## bare α-quartz SiO2(0001), closed by siloxane bridges, one impact of a neutral 25 eV H atom, incident along the normal, aimed at a point 0.1 Å from the highest Si atom, on a line that passes 1.57 Å from O at the top and 1.51 Å from O 0.1 Å below the top, slab at 0 K, at the moment of the greatest force on the projectile
r2SCAN results
remark: not checked against measurements; the pseudopotentials make the closest collision's repulsion too low; one trajectory, not a mean
PE vs. resting slab + distant projectile: 23.68 eV

## zinc-blende GaAs [F-43m], Sc on Ga's site, charge 0, atom: Ga with 4 As at 2.44 to 2.46 Å, 4.0 Å from the defect
PBEsol ΔSCF on r2SCAN geometries results
remark: such values missed their lab check, which had only other elements; one k-point can split like atoms by about 0.3 eV
ΔBE(Ga 2p) vs. defect-free bulk: 0.00 eV

## amorphous ternary oxide containing gallium and zinc in a mole ratio of 2 to 1, O atom (bonded to 2 Ga and 1 Zn; 2.94 Å from the defect) at interstitial H (charge -1; as a hydroxyl; nearest metals Ga at 2.5 Å, Zn at 2.5 Å, Zn at 2.5 Å, Zn at 2.6 Å and Ga at 2.7 Å)
r2SCAN results
remark: such values missed their lab check; a learned potential made the glass; metals trap two of the electrons; includes a lasting rearrangement of the glass
nuclear quadrupole coupling constant C_Q of ¹⁷O: 5.47 MHz
asymmetry parameter of the nuclear quadrupole interaction: 0.74

## gaseous SiMe3(hfac), name: (hexafluoroacetylacetonato)trimethylsilane
B2GP-PLYP-D3(BJ)//ωB97X-D3(BJ) results
remark: not checked against measurements
vertical ionization energy: 10.26 eV
adiabatic ionization energy (cation is a weakly bound complex of fragments): 8.46 eV
vertical electron affinity: 0.87 eV
electron affinity E(optimized neutral) − E(optimized anion): 1.51 eV
vertical detachment energy (VDE) of the anion: 1.99 eV

## reaction Co(tmeda)Cl2* → Co(CH3N(CH3)CH2CHN(CH3)CH3)Cl2* + H* on Si-terminated CoSi2(111) precovered with 6.1 Co per nm², 1.49 nm² cell, tmeda: tetramethylethylenediamine
r2SCAN+rVV10//rev-vdW-DF2 results
remark: the same calculation in rev-vdW-DF2 missed its lab check on clean surfaces' barriers; the barrier may be too high, as the path starts above the reactants' lowest state; the clean surface was searched harder than the layer; the clean surface's value is doubtful
TS energy shift, covered minus clean surface, gas-referenced: -0.20 eV

## platinum cluster (n = 2) on a bare InP(110) substrate, lowest-energy configuration found, surface reaction allowed
r2SCAN+rVV10 results
remark: this method missed its lab check; may include a change of the surface itself; an atom lies within the surface; it reacts with the surface, and a lower structure may well be missing
E/atom above the bulk metal: 0.34 eV
average binding energy per atom of the supported cluster, free-atom reference (positive = bound): 5.77 eV

## bare buckled-dimer Si(100)-p(2×2) surface, band of the antisymmetric N-C stretch of CH3 bonded to N (the highest in wavenumber of 3 such; one mode per cell) at the reacting site after the step HfCp(NMe2)3 → Hf(C5H5)(NMe2)2* + NMe2*, cell area 1.2 nm²
rev-vdW-DF2 results
remark: the product may have lower forms
harmonic vibrational frequency: 1156 cm-1

## β-ZrF₄ (1̄11) surface, ligand transfer F* + Ga(NMe2)3 → NMe2* + GaF(NMe2)2, which hands NMe2 to a top Zr atom (originally bonded to 6 F), 1.80 nm² surface cell
rev-vdW-DF2//r2SCAN+rVV10 results
remark: not checked against measurements
energy of adsorption before the reaction step (negative if bound): -1.25 eV
E_rxn, isolated reactants to isolated products: 0.10 eV
energy of the adsorbed product state with respect to the separated reactants: -0.68 eV
desorption energy of the volatile product: 0.78 eV

## a free-standing (010) film of 6 cation layers cut from monoclinic (P21/c) ZrO2, with 2 H2O taken up on each face per 27 Å² cell
PBEsol on r2SCAN+rVV10 geometries results
remark: not checked against measurements; sensitive to the arrangement of H
absolute electrostatic potential energy difference between the vacuum regions on either side of the slab: 0.00 eV

## wurtzite GaN, palladium on the gallium site (PdGa), charge +1, spin 1, about C3v symmetry, nucleus: Ga with 4 N at 1.93 to 1.98 Å, 3.18 Å from the atom with the most spin, mean of 3 alike
HSE06 results
⁶⁹Ga quadrupolar coupling constant CQ: 14.1 MHz
nuclear quadrupole coupling asymmetry η: 0.38
atomic spin population (Voronoi partitioning): -0.001 electrons
s-orbital spin population in the atom's PAW sphere: -0.002 electrons
site-projected net spin of p character (PAW sphere): -0.004 electrons
atomic d spin population ρd (PAW sphere): 0.003 electrons

## anatase TiO₂, bismuth on the titanium site (BiTi), μ_tot(q = +1) = 0 μB, μ_tot(q = 0) = 1 μB
r2SCAN results
remark: one charge is never the lowest (negative U); such energies were too low in their lab check
vertical defect-to-conduction-band transition energy, initial charge 0: 1.28 eV

## initially adsorbate-free Cu(111) slab with O added at an areal density of 1.5 nm⁻², recoil ejection of Cu from the surface, surface-normal outward recoil, Cu with 9 Cu-Cu / 1 Cu-O bonds to the surface, 1.09 Å below the topmost atom, lateral cell 0.66 nm², 0 K
r2SCAN molecular dynamics results
remark: this method missed its lab check on differences between elements' cohesive energies; it probably has to squeeze past another atom; from the kinematics of one elastic head-on hit from behind, so not a sputtering threshold
minimum He projectile energy E_min for the threshold recoil: 27.3 eV
minimum Ne projectile energy E_min for the threshold recoil: 8.31 eV
minimum Ar projectile energy E_min for the threshold recoil: 6.41 eV
minimum Kr projectile energy E_min for the threshold recoil: 6.20 eV
minimum Xe projectile energy E_min for the threshold recoil: 6.92 eV
lowest primary electron energy able to impart the threshold recoil: 153 keV

## InGaZnO4 [P2/m], Sn on In's site next to W on In's site, with its cations ordered, on the In site with 6 O neighbours at a mean 2.19 Å and the In site with 6 O neighbours at a mean 2.19 Å, net spin 1 μB at charge +3 and 2 μB at charge +2, in a metastable form at charge +3
HSE06 results
remark: the pair isn't bound at some charges; such barriers missed their lab check, and real ones can be far lower
classical e⁻ capture barrier (CCD curve crossing, q_initial = +3): 0.01 eV
ΔEb for e⁻ capture (Marcus), initial charge state +3: 0.01 eV
Marcus barrier for hole capture in charge state +2: 0.40 eV

## HfO₂(1̄11) (monoclinic, hydroxylated, 2.3 terminal OH + 2.3 bridging OH + 2.3 H₂O per nm²), C atom (in C5H7O2; bonded to 3 H and C; C-C 1.49 Å) of reacted acetylacetone (enol) (split into C5H7O2 (on Hf) and H (on O)), at a coverage of 0.76/nm²
PBEsol ΔSCF on r2SCAN+rVV10 geometries results
remark: its lab check passed, but had no case like this; other products may be lower
C 1s core-level binding energy (CLBE, from the surface's pre-adsorption vacuum level, aligned to one measured peak): 289.51 eV

## polar o-ZrO₂ co-doped on the cation sublattice with La (9.38%) and V (9.38%), stress-free, one Zr₂₆La₃V₃O₆₄ SQS, homogeneous ferroelectric reversal along the tetragonal-mediated path
HSE06 on r2SCAN+rVV10 geometries results
remark: not checked against measurements; the polar phase is strongly distorted; the tetragonal structure is distorted; the reversed state isn't stable
barrier to reach the tetragonal phase: 20.0 meV per formula unit

## a single H adatom on Pd(111)
PBEsol results
shortest distance to an Pd atom at the transition state of the lowest-barrier hop: 1.70 angstrom
Δz from the clean surface's topmost atom, at the saddle point of the hop with the lowest activation energy: 1.01 angstrom
atoms-in-molecules (AIM) charge at the saddle point of the minimum-barrier hop: -0.03 e
size of the adatom's Hirshfeld spin moment at the activated state of the easiest hop: 0.00 μ_B